Computed values

When the magnesium carbide Mg2C3 (C2/m, no. 12) (+2.4% uniaxial strain parallel to [001]) is calculated with MN15-L, the theoretical min. direct gap is 2.407 eV. When M'-LuTaO4 (P2/c) (+2.4% biaxial strain in the (100) plane, other dimensions held) is calculated with DD-RSH-CAM, the theoretical min. direct gap is 7.282 eV. We ran PBEsol on Ba2Sc2Ag2SeS5 (Cm) and found that its theoretical min. direct gap is 0.587 eV. When the indium gallium aluminum phosphide InGa2Al3P6 (P-4m2, no. 115) (1 GPa) is calculated with sX-LDA, the theoretical min. direct gap is 1.887 eV. We ran HSE06 on InGa4P4Sb (R3m) (+6.75% shear strain between [11-20] and [1-100]) and found that its theoretical min. direct gap is 0.263 eV, its strain energy E_s is 16.28 meV/atom and its shearing stress (τ) is 3.373 GPa. When Sc2GaN3 (Pmmm) is calculated with LDA, the theoretical min. direct gap is 0.443 eV. Experimentally, unstrained CdSe (α, P63mc) has a band gap of 1.74 eV (298 K). When the cadmium selenide CdSe (R3m, no. 160) (-2% uniaxial strain parallel to [1-100]) is calculated with PBEsol, the theoretical min. direct gap is 0.466 eV. In experiments on RhAs2 (P21/c), the optical gap is 1.15 eV (300 K, direct). We ran HSE06 on the rhodium arsenide RhAs2 (P21/c, no. 14) and found that its theoretical min. direct gap is 0.774 eV.